When a neutral Y-on-In antisite in Y3InP4 (space group Pm-3m) (32-atom cell) is calculated with LDA, the density of electronic states g(E) within roughly 0.4 eV on either side of the Fermi level is 0.184 states/eV per atom.
When Co4CuAg3 (space group P-6m2) is calculated with LDA, the net spin moment is 0.8 μB per atom.
When S substituting for B (site 2 of 2) in ScNbB4 (space group Pmmm) (1 in 16) is calculated with PBE, the density of electronic states g(E) within roughly 0.4 eV on either side of the Fermi level is 0.266 states/eV per atom.
We ran PBE on the (0001) face of Fe3Ni2 (space group R-3m) (4.1 Å slab) and found that its surface energy σ is 2.2 J/m^2.
We ran PBE on Ge4Si7Sn3 (space group Cm) and found that its average nearest-neighbor distance around Ge (CN = 4) is 2.499 Å.
We ran PBEsol on a neutral oxygen vacancy (site 3 of 3) in BaNb2O6Sr (space group P4/mmm) (vs. pure elements, 30 atoms/cell) and found that its ΔEf is 6.3 eV.
We ran r2SCAN on the (001) face of MoPt2-type Ni2V (7.5 Å slab) and found that its density of electronic states g(E) within roughly 0.2 eV on either side of the Fermi level is 1.369 states/eV per atom.
When the (100) face of Ge2NiPd (space group Pmn2_1) (7.1 Å slab) is calculated with PBE, the theoretical energy gap is 0.0 eV.
We ran PBEsol on carbon at the nitrogen position in MoN2Ta (space group P-3m1) (C doping level: 25%) and found that its density of electronic states g(E) within roughly 0.4 eV on either side of the Fermi level is 0.314 states/eV per atom.
We ran PBE on Pt3Se2Te4 (space group Cm) and found that its V/N is 25 Å^3/atom.
When SiTiN2 (space group R-3m) is calculated with SevenNet-l3i5 (machine-learned potential), the ΔEf is -1.1 eV atom⁻¹.
When HfN3Sc2 (space group Immm) is calculated with PBEsol, the density of electronic states g(E) within roughly 0.4 eV on either side of the Fermi level is 0.174 states/eV per atom, the free-carrier plasma energy averaged over all directions is 5.713 eV, the orientation-averaged ρλ product is 13.60 10⁻¹⁶ Ω m² and the energy of mixing ΔE_mix (reference states: HfN and ScN, both in space group Fm-3m) is -86.86 meV per atom.
We ran PBE0@PBE on the (100) face of Pb5Se3Te2 (space group C2/m) (12.7 Å slab) and found that its ionization energy is 5.4 eV.
We ran WC on AgCdVO4 (space group Pnma) (remark: doubtful: it includes the strain energy of another functional's geometry) and found that its ΔEf is -1.5 eV atom⁻¹.
We ran LDA on Au4Mn (space group I4/m) and found that its net spin moment is 0.8 μB per atom. When Au4Mn (I4/m) is measured, the saturation moment per atom is 0.83 μB (macroscopic magnetization).
When N substituting for O (next to 1 Si) in W2GeSiO8 (space group Cmmm) (12.5% N) is calculated with PBE, the density of electronic states g(E) within roughly 0.4 eV on either side of the Fermi level is 0.187 states/eV per atom.
We ran PBE on Pd substituting for Ag in Ag (space group Fm-3m) (1 in 27) and found that its lattice constant a is 4.141 Å, its average bond length at the dopant site (12 nearest neighbors) is 2.913 Å and its relative change in volume per atom is -0.686 %.
When the (10-10) face of wurtzite magnesium telluride (12.0 Å slab) is calculated with HSE06@PBE, the theoretical smallest direct gap is 3.187 eV. As measured, bulk MgTe (β, wurtzite, P63mc) has a band gap of 3.49 eV (direct).
When nitrogen at the oxygen position (next to 2 Hf) in Ba2HfO6Zr (space group P4/mmm) (1-in-18 replacement) is calculated with SevenNet-0 (machine-learned potential), the substitution energy is 5.2 eV.
When the (11-20) face of hexagonal molybdenum monophosphide (11.3 Å slab) is calculated with PBE, the density of electronic states g(E) within roughly 0.2 eV on either side of the Fermi level is 0.719 states/eV per atom.
When BiSb3Te6 (space group Pm) is calculated with MACE-MPA-0+D3(BJ) (machine-learned potential), the ΔEf is -0.2 eV atom⁻¹.
When palladium at the platinum position (site 1 of 2) in GeNi2Pt2Si3 (space group Pm) (Pd doping level: 25%) is calculated with PBEsol, the density of electronic states g(E) within roughly 0.4 eV on either side of the Fermi level is 0.262 states/eV per atom.
When a neutral indium vacancy (site 1 of 3) in AlGa2In3N6 (space group P3m1) (36 atoms/cell) is calculated with PBE, the theoretical HOMO-LUMO gap is 0.000 eV.
When BiSeTeTl (space group R3m) is calculated with PBEsol (remark: without LO-TO splitting), the highest Γ-point phonon frequency is 124 cm-1.